Computed values

barium scandium fluoride (BaScF) [C2/c] by r²SCAN -> volume 30 Å³ per atom
CuMoO3 [P-1] by r²SCAN -> volume 13 Å³ per atom
iron nickel antimonide (Fe3Ni3Sb4) [Cm] by r2SCAN+rVV10 -> volume 16 Å³ per atom
niobium nickel phosphide (Nb2Ni3P4) [P2_1/m] by r2SCAN+rVV10 -> volume 14 Å³ per atom
calcium nickel selenide (CaNi3Se4) [Pm-3n] by r²SCAN -> volume 19 Å³ per atom
platinum phosphide (Pt3P4) [R-3m] by r2SCAN+rVV10 -> volume 16 Å³ per atom
sodium iron zirconium oxide (NaFe3Zr2O9) [P-3c1] by r²SCAN -> volume 12 Å³ per atom
scandium aluminum titanium oxide (ScAlTiO5) [Pbca] by r²SCAN -> volume 11 Å³ per atom
B2O2S [P6_3/m] by r2SCAN+rVV10 -> volume 15 Å³ per atom
Mn-Fe-Co compound MnFeCo [P-3m1] by r²SCAN -> volume 12 Å³ per atom
La-Fe-Co compound LaFe2Co11 [P4/mbm] by r²SCAN -> volume 13 Å³ per atom
FeTaO4 [P2/c] by r2SCAN+U+rVV10 -> volume 11 Å³ per atom
niobium vanadium sulfide (Nb2VS9) [P2_1/m] by r2SCAN+rVV10 -> volume 18 Å³ per atom
RhTe3 [Pnnm] by r²SCAN -> volume 26 Å³ per atom
CuHgO2 [P21/c] by r²SCAN -> volume 13 Å³ per atom
Ba2SrAl2N4 [C2/c] by r²SCAN -> volume 17 Å³ per atom
1T-silicon ditelluride [P-3m1], no spin by r2SCAN+rVV10 -> volume 28 Å³ per atom
Sc-Ni-Ag-Bi compound ScNiAg3Bi3 [P3m1], no spin by r2SCAN+rVV10 -> volume 23 Å³ per atom
Ti2CaCN2 [P-3m1] by r²SCAN -> volume 11 Å³ per atom
Zr9C [Cmcm] by r²SCAN -> volume 22 Å³ per atom
TeO2F2 [P2_1/c] by r2SCANh -> volume 13 Å³ per atom
barium gallium selenide (BaGaSe2) [C2/m] by r²SCAN -> volume 36 Å³ per atom
CuHfAsSe [P3m1] by r²SCAN -> volume 20 Å³ per atom
Ba2NiThO6 [R-3m] by r²SCAN -> volume 16 Å³ per atom